Calculated properties

monoclinic ZrO2, O_i defect, M_tot = 1 μ_B at q = -1, M_tot = 0 μ_B at q = -2 by DFT-r2SCAN (remark: one charge is never the lowest (negative U); the host also self-traps holes; from an extrapolated curve; such barriers missed their lab check, and real ones can be far lower) -> classical hole-capture energy barrier from the crossing of the configuration-coordinate curves, initial charge -2 0.00 eV, hole capture barrier from Marcus theory (initial charge state -2) 0.00 eV